Simulation summary

Within GGA-PBEsol, monoclinic Ga3AsSbP [No. 8] is found to have an energy of mixing from Ga3AsSb2 and Ga3AsP2 in the Cmc21 structure of 21.91 meV/atom.
Within PBE+D3, monoclinic Ga6As2Sb3P [No. 8] (remark: doubtful: it includes the strain energy of another functional's geometry) is found to have an energy of mixing from Ga3AsSb2 and Ga3AsP2 in the Cmc21 structure of 28.02 meV/atom.